Simulation summary

| Formula | System | Theory | Remark | Result |
|---|---|---|---|---|
| bare Mo(110) | C atom (in C4H10AlO; bonded to 3 H and C; 2.8 Å above the adsorbate-free surface's top heavy atom) of reacted AlMe2(OiPr) (split into C4H10AlO (on Mo) and CH3 (on Mo)), coverage 0.89 per nm² | RPBE ΔSCF on r2SCAN+rVV10 geometries | not checked against measurements; other products may be lower | core-level C 1s binding-energy shift (relative to C bonded to 3 H and C in gaseous AlMe2(OiPr), after adding the adsorbate-free surface's work function) -1.05 eV |
| α-cristobalite SiO2(101) with 2.4 OSiMe3 and 2.4 OH per nm² | C atom (in C3H6O2; bonded to 2 O and C, and to C of the surface) of reacted EtCOOH (turned into C4H9O2 (with CH3 from the slab, on Si)), coverage 0.61 per nm² | HSE06 ΔSCF on r2SCAN+rVV10 geometries | not checked against measurements; one of several forms of this termination; other products may be lower | core-level C 1s binding-energy shift (relative to C bonded to 2 O and C in gaseous EtCOOH) -2.49 eV |
| (2×1)-reconstructed Si(100) surface with each dimer atom capped by one H | C atom (in C6H18N3Sn; bonded to 3 H and N; one of 6 alike) of the adsorbed product of the step Si-H* + Sn(NMe2)4 → Si-Sn(NMe2)3* + HNMe2, θ = 0.85 nm⁻² | r2SCAN ΔSCF on r2SCAN+rVV10 geometries | not checked against measurements; the product may have lower forms | core-level C 1s binding-energy shift (relative to C bonded to 3 H and N in gaseous Sn(NMe2)4) -1.11 eV; initial-state part of the C 1s shift (relative to C bonded to 3 H and N in gaseous Sn(NMe2)4) 0.03 eV; final-state (screening) part of the C 1s shift (relative to C bonded to 3 H and N in gaseous Sn(NMe2)4) -1.14 eV |
| amorphous HfO2 with 6.7 OH per nm² | C atom (in C5HF6O2; bonded to 3 F and C; one of 2 alike) of reacted hexafluoroacetylacetone (enol) (split into C5HF6O2 (on Hf) and H (on O)), coverage 0.84 per nm² | PBEsol ΔSCF on r2SCAN+rVV10 geometries | not checked against measurements; one small patch, and a learned potential made the glass; other products may be lower | core-level C 1s binding-energy shift (relative to C bonded to 3 F and C in gaseous Hhfac, 1.34, 1.34, 1.34 and 1.52 Å from its heavy neighbours) -2.26 eV |
| O-precovered Ru(0001) (0.25 ML, hcp sites, 2×2) | C atom (in C6H18N3Sn; bonded to 3 H and N; C-N 1.41 Å) of reacted Sn(NMe2)4 (split into C6H18N3Sn (on Ru) and C2H6N (on Ru)), θ = 0.99 nm⁻² | RPBE ΔSCF on r2SCAN+rVV10 geometries | not checked against measurements; other products may be lower | core-level C 1s binding-energy shift (relative to C bonded to 3 H and N in gaseous Sn(NMe2)4, after adding the adsorbate-free surface's work function) -0.86 eV |
| bare β-Si3N4(0001) | C atom (in C5H7O2; bonded to H and 2 C, and to Si of the surface) of reacted acetylacetone (enol) (split into C5H7O2 (on N and Si) and H (on N)), coverage 0.67 per nm² | r2SCAN ΔSCF on r2SCAN+rVV10 geometries | not checked against measurements; the surface is metastable, as it has a lower form; other products may be lower | core-level C 1s binding-energy shift (relative to C bonded to H and 2 C in gaseous Hacac) -0.34 eV; initial-state part of the C 1s shift (relative to C bonded to H and 2 C in gaseous Hacac) 1.30 eV; final-state (screening) part of the C 1s shift (relative to C bonded to H and 2 C in gaseous Hacac) -1.64 eV |